1. cubic SnRuGe (space group F-43m): HSE06 DOS near EF (about ±0.2 eV) 0.656 states/eV per atom, mean Fermi velocity ⟨vF⟩ 6.023 10⁵ m/s
2. orthorhombic LaYCu2Al6 (space group Amm2), in the LaYCu2In6 lattice: HSE06 DOS near EF (about ±0.2 eV) 0.215 states/eV per atom
3. cubic LaAu5 (space group F-43m): vdW-DF3-opt1 DOS near EF (about ±0.2 eV) 0.506 states/eV per atom
4. monoclinic InCuSb2 (space group P2/m), in the InAuSb2 lattice: PBEsol DOS near EF (about ±0.2 eV) 0.501 states/eV per atom, directionally averaged bare plasma frequency 6.404 eV, bulk resistivity × MFP, directional mean 11.27 10⁻¹⁶ Ω m²
5. orthorhombic ZrTiHfN3 (space group Imm2): AM05 DOS near EF (about ±0.2 eV) 0.378 states/eV per atom
6. hexagonal NbAu2 (space group P6/mmm), at 12 GPa: r2SCAN DOS near EF (about ±0.2 eV) 0.272 states/eV per atom, mean Fermi velocity ⟨vF⟩ 6.997 10⁵ m/s
7. TiAl5 (space group Cm): GAM DOS near EF (about ±0.2 eV) 0.547 states/eV per atom
8. tetragonal NbPdSi (space group I4mm): HSE06 DOS near EF (about ±0.2 eV) 0.406 states/eV per atom, mean Fermi velocity ⟨vF⟩ 4.658 10⁵ m/s
9. WOF3 (space group Cmcm), +0.8% biaxial strain in the (100) plane: LDA DOS near EF (about ±0.2 eV) 0.852 states/eV per atom
10. NaCl-type zinc telluride: TM DOS near EF (about ±0.2 eV) 0.474 states/eV per atom
11. orthorhombic zirconium monogermanide (space group Cmcm): LDA DOS near EF (about ±0.2 eV) 0.319 states/eV per atom, mean Fermi velocity ⟨vF⟩ 4.120 10⁵ m/s, energy per atom referenced to the Fm-3m structure -78.70 meV per atom
12. CsCl-type VRu, -2% (111) biaxial strain: SCAN+rVV10 DOS near EF (about ±0.2 eV) 1.410 states/eV per atom, mean Fermi velocity ⟨vF⟩ 3.378 10⁵ m/s, strain-induced change in total energy 11.89 meV per atom, average in-plane normal stress (+ tensile, − compressive) -8.253 GPa